I12NiSc7 (R-3), neutral missing I atom (site 1 of 2), 40-atom simulation cell, with respect to the elemental phases by optPBE-vdW (remark: doubtful: it includes the strain energy of another functional's geometry) => formation energy 3.5 eV
(101)-oriented In2LaPd4 surface (I4/mmm), 13.1 Å thick by optB88-vdW (remark: doubtful: it includes the strain energy of another functional's geometry) => surface energy 1.1 J/m²
Ca2RuCuZn6 (C2/m) by PET-OMat-S (machine-learned potential) => formation energy -0.1 eV per atom
(100)-oriented Al2AsBP2 surface (I-4m2), 9.1 Å thick by rSCAN => ionization potential 5.2 eV
AlF6Ir (R-3) by r2SCAN+rVV10 => mean electron effective mass 4.07 electron masses
MgPbSn2Te4 (P2/m), Bi dopant on a Pb site, on 1 of 4 sublattice sites by DFT-PBEsol (remark: doubtful) => net spin moment of the cell 0.106 μB, largest spin moment on one atom 0.029 μB
C5Ta2Zr4 (C2/m) by DFT (LDA) => formation energy -0.9 eV per atom
GaInS2 (P6_3mc), 2D sheet, 3 ML by PBEsol+D3(BJ) => hole mass (harmonic mean over directions) 3.696 m_e